Simulation summary

Calculations on rhombohedral Tl2Ba2O3 (#166) with r²SCAN+rVV10 yield a formation energy of -1.91 eV per atom.